| crystal | space group | system | method | remark | result |
|---|---|---|---|---|---|
| Fe2GeSi | P4/mmm, No. 123 | - | DFT-PBEsol | - | electronic density of states near the Fermi level (within about 0.2 eV) 0.319 states/eV per atom; G_H 79.47 GPa; E_Hill 213.7 GPa; elastic stiffness c11 408.8 GPa; elastic stiffness c12 135.1 GPa; elastic stiffness c13 149.7 GPa |
| MgAg3Ga3 | - | (10-11)-oriented film, film thickness ~13 Å, plane indexed on the ordered lattice, Zn replacing the outermost Ag atoms | DFT-r2SCAN | doubtful | electronic density of states near the Fermi level (within about 0.2 eV) 0.315 states/eV per atom |
| YNi2Al2 | I4/mmm, No. 139 | (100) surface, 4.0 Å thick | DFT-HSE06 | - | electronic density of states near the Fermi level (within about 0.2 eV) 0.484 states/eV per atom |
| TiVN | P3m1, No. 156 | (11-20) surface, 4.3 Å thick | optB88-vdW | - | electronic density of states near the Fermi level (within about 0.2 eV) 0.846 states/eV per atom |
| Zr4N5 | I4/m, No. 87 | (100) surface, 7.2 Å thick | DFT-r2SCAN | - | electronic density of states near the Fermi level (within about 0.2 eV) 0.175 states/eV per atom |
| LaAu4AgGa2 | R-3m, No. 166 | (11-20) surface, 4.4 Å thick | DFT-r2SCAN | doubtful | electronic density of states near the Fermi level (within about 0.2 eV) 0.643 states/eV per atom |
| Mg2PtPd3 | Cmmm, No. 65 | (010) surface, 6.1 Å thick | DFT-HSE06 | - | electronic density of states near the Fermi level (within about 0.2 eV) 0.435 states/eV per atom |
| Zr2Ti3Ni2 | C2/m | (110) surface, 14.3 Å film | DFT-r2SCAN | - | electronic density of states near the Fermi level (within about 0.2 eV) 1.091 states/eV per atom |
| Ca3Ga4Al2 | C2/m, No. 12 | (010) surface, 6.6 Å thick | DFT-PBEsol | - | electronic density of states near the Fermi level (within about 0.2 eV) 0.592 states/eV per atom |
| BaPdSbO6 | P312, No. 149 | (11-20) surface, 7.9 Å thick | DFT-HSE06 | - | electronic density of states near the Fermi level (within about 0.2 eV) 0.400 states/eV per atom |
| ZnSn2Bi | R3m, No. 160 | - | DFT (LDA) | - | electronic density of states near the Fermi level (within about 0.2 eV) 0.419 states/eV per atom; Fermi velocity averaged over the Fermi surface 8.444 10⁵ m/s |
| TiTa2Ge6 | - | (001)-oriented film, film thickness ca. 14 Å, {0001} surface in the underlying hexagonal setting | DFT-PBEsol | - | electronic density of states near the Fermi level (within about 0.2 eV) 0.695 states/eV per atom |
| V4CrMn3 | P4/mmm, No. 123 | (110) surface, 8.0 Å thick | DFT-PBEsol | - | electronic density of states near the Fermi level (within about 0.2 eV) 1.049 states/eV per atom |
| Ta5W3 | P4/mmm | (110) surface, 11.4 Å film | DFT-PBEsol | - | electronic density of states near the Fermi level (within about 0.2 eV) 0.887 states/eV per atom |
| VPd6Cu5 | Cmmm | (010) surface, 11.7 Å film | DFT-HSE06 | - | electronic density of states near the Fermi level (within about 0.2 eV) 0.334 states/eV per atom |
| Zr2Ni2In | Cmmm | (100) surface, 7.8 Å film | WC | - | electronic density of states near the Fermi level (within about 0.2 eV) 0.922 states/eV per atom |
| PdAu2Sn2 | C2/c, No. 15 | - | DFT-PBEsol | doubtful | electronic density of states near the Fermi level (within about 0.2 eV) 0.348 states/eV per atom |
| Sc3Ru2NiSn3 | P-62m, No. 189 | (10-10) surface, 19.2 Å thick | DFT-r2SCAN | - | electronic density of states near the Fermi level (within about 0.2 eV) 0.742 states/eV per atom |
| FeIrCo4 | Pmmm, No. 47 | - | HSEsol | not the ground state | electronic density of states near the Fermi level (within about 0.2 eV) 0.360 states/eV per atom; spin polarisation near the Fermi level -41.17 %; largest local spin magnetic moment μ_spin 3.191 μ_B |
| Pt2NiCuAl6 | Cm, No. 8 | (010) surface, 6.2 Å thick | DFT-r2SCAN | doubtful | electronic density of states near the Fermi level (within about 0.2 eV) 0.391 states/eV per atom |
| Lu2PbCl2 | R-3m, No. 166 | - | r2SCAN+rVV10 | - | electronic density of states near the Fermi level (within about 0.2 eV) 0.130 states/eV per atom |
| LaZnAl | Imm2, No. 44 | (100) surface, 4.6 Å thick | WC | - | electronic density of states near the Fermi level (within about 0.2 eV) 1.173 states/eV per atom |
| Pd3Te | - | (110)-oriented film, ~14 Å thick, outermost Pd replaced by Zr | DFT-r2SCAN | doubtful: the cells may differ in a second way, such as a distortion that only some of them made, so their differences needn't come from the stated change | electronic density of states near the Fermi level (within about 0.2 eV) 0.496 states/eV per atom |
| Y3Au2Ge4 | C2/m, No. 12 | (010) surface, 6.6 Å thick | DFT-r2SCAN | - | electronic density of states near the Fermi level (within about 0.2 eV) 0.564 states/eV per atom |
| MnFe3Co | Cm, No. 8 | (010) surface, 7.9 Å thick | DFT-HSE06 | - | electronic density of states near the Fermi level (within about 0.2 eV) 0.335 states/eV per atom; spin polarisation near the Fermi level -40.00 %; largest local spin magnetic moment μ_spin 3.870 μ_B |
| FeCo2B | - | (010)-oriented film, slab thickness of about 10 Å | DFT-r2SCAN | - | electronic density of states near the Fermi level (within about 0.2 eV) 0.555 states/eV per atom; spin polarisation near the Fermi level -43.45 %; largest local spin magnetic moment μ_spin 2.814 μ_B |
| LaNiGe | P63/mmc | - | DFT-r2SCAN | - | electronic density of states near the Fermi level (within about 0.2 eV) 1.012 states/eV per atom |
| PdAuIn2 | Fm-3m | (110) surface, 11.7 Å film | WC | doubtful | electronic density of states near the Fermi level (within about 0.2 eV) 0.336 states/eV per atom |
| Sc3Co2Zn | P4/mmm | (101) surface, 5.9 Å film | DFT-r2SCAN | - | electronic density of states near the Fermi level (within about 0.2 eV) 0.512 states/eV per atom; spin polarisation near the Fermi level 0.38 %; largest local spin magnetic moment μ_spin 1.210 μ_B |
| CaSc2Pt3 | P4/mmm, No. 123 | - | DFT-HSE06 | - | electronic density of states near the Fermi level (within about 0.2 eV) 0.449 states/eV per atom |
| Ag2F5 | C2/c, No. 15 | (110) surface, 9.6 Å thick | rev-vdW-DF2 | - | electronic density of states near the Fermi level (within about 0.2 eV) 0.272 states/eV per atom |
| HfTi7N4 | Imm2, No. 44 | (010) surface, 3.5 Å thick | HISS | - | electronic density of states near the Fermi level (within about 0.2 eV) 0.667 states/eV per atom |